Computed values

## As-doped 2H-WSe2 (P63/mmc) with 1.56% of Se sites substituted (5.0×10²⁰ cm⁻³), bulk layered compound, periodic impurities in the neutral charge state, lattice vectors from r2SCAN+rVV10 before doping, SOC off
LAK on r2SCAN+rVV10 geometries results
remark: the same calculation in HSE06 missed its lab check
calculated hole-induced band gap change in the pristine host (jellium model, equal carrier density): 0.001 eV

## GaAs (F-43m) at 6.25% Se occupancy of the As site (1.4×10²¹ Se atoms per cm³), periodic charge-neutral doping, pristine r2SCAN lattice constants, SOC not included
TASK on r2SCAN geometries results
remark: the same calculation in HSE06 missed its lab check
calculated Δ(EC − EV) of the pristine host with the same density n of jellium-compensated electrons: -0.020 eV

## F-doped ZnO (P63mc, 6.25% of O sites substituted, 2.6×10²¹ cm⁻³), periodic charge-neutral doping, pristine r2SCAN lattice constants, SOC not included
LAK on r2SCAN geometries results
remark: the same calculation in HSE06 missed its lab check
calculated Δ(EC − EV) of the pristine host with the same density n of jellium-compensated electrons: -0.026 eV
absorption-edge upshift ΔE (undoped host + jellium, same electron concentration n): 1.948 eV
optical effective mass for the same electron doping modelled by a uniform neutralising background instead of dopants: 0.579 m0
unscreened free-carrier plasma energy of the undoped crystal with as many electrons and a uniform neutralising background: 2.51 eV

## heavily Zr-doped In2O3 (Ia-3) with 3.12% substitution on the In sublattice (9.5×10²⁰ cm⁻³), charge-neutral periodic doping, site bonded to 6 oxygen atoms, cell fixed to the undoped r2SCAN lattice, dopant site symmetry 2, no spin-orbit interaction
TASK on r2SCAN geometries results
remark: the same calculation in HSE06 missed its lab check; another form is close in energy, and other methods may prefer it
calculated Δ(EC − EV) of the pristine host with the same density n of jellium-compensated electrons: -0.053 eV
absorption-edge upshift ΔE (undoped host + jellium, same electron concentration n): 1.084 eV
optical effective mass for the same electron doping modelled by a uniform neutralising background instead of dopants: 0.395 m0
unscreened free-carrier plasma energy of the undoped crystal with as many electrons and a uniform neutralising background: 1.83 eV

## bulk InP (F-43m) in which 3.12% of the phosphorus sites are occupied by germanium (impurity density 6.1×10²⁰ cm⁻³), periodic dopant array, charge state q = 0, cell fixed to the undoped r2SCAN+rVV10 lattice, no SOC
LAK on r2SCAN geometries results
remark: the same calculation in HSE06 missed its lab check
calculated hole-induced band gap change in the pristine host (jellium model, equal carrier density): 0.009 eV
blue shift of the absorption edge of the undoped host at the same hole concentration in jellium: 0.324 eV
optical effective mass of the undoped host with the same number of holes in a jellium background: 0.554 m0
unscreened intraband plasma energy ħω_p of the undoped host cell charged with an equal number of holes in jellium: 1.24 eV

## Si3Ge:Ga (P-4m2, 4.17% of Si sites, [Ga] = 1.5×10²¹ cm⁻³), ordered alloy, periodic array of neutral dopants, site beside 2 Si and 2 Ge, at the undoped r2SCAN lattice, site symmetry mm2, no spin-orbit coupling
HSE06 on r2SCAN geometries results
remark: this method missed its lab check; another form is close in energy, and other methods may prefer it
calculated hole-induced band gap change in the pristine host (jellium model, equal carrier density): -0.002 eV
optical effective mass of the undoped host with the same number of holes in a jellium background: 0.374 m0
unscreened intraband plasma energy ħω_p of the undoped host cell charged with an equal number of holes in jellium: 2.36 eV

## bulk InAs (F-43m) in which 3.12% of the indium sites are occupied by germanium (impurity density 5.6×10²⁰ cm⁻³), periodic dopant array, charge state q = 0, cell fixed to the undoped r2SCAN+rVV10 lattice, no SOC
r²SCAN results
remark: the same calculation in HSE06 missed its lab check
calculated Δ(EC − EV) of the pristine host with the same density n of jellium-compensated electrons: -0.008 eV

## 3C polytype of SiC (F-43m) with antimony substituting for 6.25% of the silicon at a dopant density of 3.0×10²¹ cm⁻³, periodic charge-neutral doping, pristine r2SCAN lattice constants, SOC not included
TASK on r2SCAN geometries results
remark: the same calculation in HSE06 missed its lab check
calculated Δ(EC − EV) of the pristine host with the same density n of jellium-compensated electrons: -0.087 eV
optical effective mass for the same electron doping modelled by a uniform neutralising background instead of dopants: 0.382 m0
unscreened free-carrier plasma energy of the undoped crystal with as many electrons and a uniform neutralising background: 3.30 eV

## InAs (F-43m) at 6.25% Be occupancy of the In site (1.1×10²¹ Be atoms per cm³), periodic dopant array, charge state q = 0, cell fixed to the undoped r2SCAN+rVV10 lattice, no SOC
LAK on r2SCAN geometries results
remark: the same calculation in HSE06 missed its lab check
calculated hole-induced band gap change in the pristine host (jellium model, equal carrier density): 0.009 eV
blue shift of the absorption edge of the undoped host at the same hole concentration in jellium: 0.541 eV
optical effective mass of the undoped host with the same number of holes in a jellium background: 0.521 m0
unscreened intraband plasma energy ħω_p of the undoped host cell charged with an equal number of holes in jellium: 1.72 eV

## Ga-doped ZnO (P63mc, 1.39% of Zn sites substituted, 5.9×10²⁰ cm⁻³), periodic charge-neutral doping, pristine r2SCAN lattice constants, SOC not included
TASK on r2SCAN geometries results
remark: the same calculation in HSE06 missed its lab check
calculated Δ(EC − EV) of the pristine host with the same density n of jellium-compensated electrons: -0.029 eV
absorption-edge upshift ΔE (undoped host + jellium, same electron concentration n): 0.857 eV
optical effective mass for the same electron doping modelled by a uniform neutralising background instead of dopants: 0.397 m0
unscreened free-carrier plasma energy of the undoped crystal with as many electrons and a uniform neutralising background: 1.43 eV

## C2/m β-Ga2O3 with 1.11% F substitution on the O sublattice (6.3×10²⁰ dopants/cm³), periodically repeated neutral dopants, site with 3 Ga neighbors (1 tetrahedrally coordinated), r2SCAN lattice constants of the pristine host, site symmetry m, no SOC
LAK on r2SCAN geometries results
remark: the same calculation in HSE06 missed its lab check; another form is close in energy, and other methods may prefer it
calculated Δ(EC − EV) of the pristine host with the same density n of jellium-compensated electrons: -0.003 eV
absorption-edge upshift ΔE (undoped host + jellium, same electron concentration n): 0.826 eV
optical effective mass for the same electron doping modelled by a uniform neutralising background instead of dopants: 0.393 m0
unscreened free-carrier plasma energy of the undoped crystal with as many electrons and a uniform neutralising background: 1.49 eV

## diamond-structure Si (Fd-3m) in which Al replaces 1.85% of the atoms (N_Al = 9.2×10²⁰ cm⁻³), periodic charge-neutral doping, pristine r2SCAN lattice constants, SOC not included
HSE06 on r2SCAN geometries results
remark: this method missed its lab check
calculated hole-induced band gap change in the pristine host (jellium model, equal carrier density): -0.014 eV
optical effective mass of the undoped host with the same number of holes in a jellium background: 0.372 m0
unscreened intraband plasma energy ħω_p of the undoped host cell charged with an equal number of holes in jellium: 1.85 eV